| Compound | Space group | Method | Remark | Result |
|---|---|---|---|---|
| PS | C2/m | rVV10 | - | average distance from the P site to its 3 nearest neighbors 2.218 angstrom |
| La2Mo2C3 | C2/m | PBEsol | doubtful: the average over energy may be far from the value at the Fermi level itself, and can even change the other way | DOS near E$_F$ (about ±0.2 eV) 0.414 states/eV per atom |